Compound & Symmetry & Case & Theory & Remark & Substitutional energy [eV] \\
\hline
ordered CdIn$_{0.5}$Ga$_{1.5}$O$_4$ & R$\bar{3}$m, #166 & nitrogen dopant on an oxygen site (next to 1 Cd and 3 Ga), 1 out of 16 & LDA & doubtful: it includes the strain energy of another functional's geometry & 4.78 \\
Heusler SnAg$_2$Li & Fm$\bar{3}$m, #225 & platinum dopant on a silver site, 1 out of 16 & PBE & - & -0.73 \\
ordered Mg$_{0.2}$Cd$_{0.6}$Zn$_{0.2}$Te & Cm, #8 & chlorine dopant on a tellurium site (next to 1 Cd and 3 Mg), 1 out of 15 & LDA & doubtful: it includes the strain energy of another functional's geometry & -0.01 \\
2H-MoS$_2$ & - & tungsten dopant on a molybdenum site, doped at 1 in 8, biaxially strained by +0.75% in the (0001) plane & PBE & doubtful: it includes the strain energy of another functional's geometry & 0.12 \\
Cs4Au7Sn2 & R-3m & In substituting for Sn, 1 in 4 & r2SCAN & - & 0.03 \\
ordered Cd$_{0.75}$Hg$_{0.25}$Te & R3m, #160 & selenium dopant on a tellurium site (site 1 of 4), 1 out of 16 & PBE & - & -0.23 \\
ordered ZrGe$_{0.5}$Si$_{0.5}$O$_4$ & I$\bar{4}$, #82 & hafnium dopant on a zirconium site (site 1 of 2), 1 out of 8 & PET-OMat-S+D3(BJ) (machine-learned potential) & - & -0.32 \\
GaIn$_2$Sb$_3$ & Cm, #8 & selenium dopant on an antimony site (next to 2 Ga and 2 In), 1 out of 15 & PBE+D3 & doubtful: it includes the strain energy of another functional's geometry & -0.46 \\
HfO2 & P42/nmc & La substituting for Hf, under +0.75% of biaxial strain in the (001) plane, 1 in 8 & r²SCAN+rVV10 & doubtful: it includes the strain energy of another functional's geometry & 3.11 \\
CdI2-type HfSe$_2$ & - & bismuth dopant on a selenium site, 1 out of 18 & PBE+D3(BJ) & - & 2.68 \\
GaIn$_2$As$_3$ & P3m1, #156 & silicon dopant on an arsenic site (site 2 of 6), 1 out of 18 & PET-OMAD-S (machine-learned potential) & - & 1.30 \\
Zn$_5$CdO$_6$ & P3m1, #156 & silver dopant on a zinc site (site 2 of 5), 1 out of 20 & r2SCAN & - & 4.05 \\